Comparing methods with experiment: density

### tenorite (CuO)
| source | value | notes |
|---|---|---|
| measured | 6450 kg/m³, or 6.45 g/cm³ | tenorite |
| measured | 6.49 g/cm³ | - |
| r²SCAN+U+rVV10 | 6.42 g/cm³ | calculated |
| HSE06 | 6.09 g/cm³ | calculated |
| r²SCAN | 6.126 g/cm³ | calculated |
| r²SCAN+U | 6.22 g/cm³ | calculated |

### TbAl (Pbcm)
| source | value | notes |
|---|---|---|
| measured | 6.621 g/cm³ | X-ray density |
| r²SCAN | 6.59 g/cm³ | calculated |

### Ti2SnC MAX phase (P63/mmc)
| source | value | notes |
|---|---|---|
| measured | 6.4 g/cm³ | theoretical density from lattice parameters |
| measured | 6.36 g/cm³ | - |
| GGA-PBEsol | 6.463 g/cm³ | calculated |
| GGA-PBE | 6.24 g/cm³ | calculated |
| r²SCAN | 6.32 g/cm³ | calculated |

### MnP-type VAs (Pnma)
| source | value | notes |
|---|---|---|
| measured | 6.28 g/cm³ | - |
| GGA-PBEsol | 7.11 g/cm³ | calculated |
| GGA-PBE | 6.8 g/cm³ | calculated |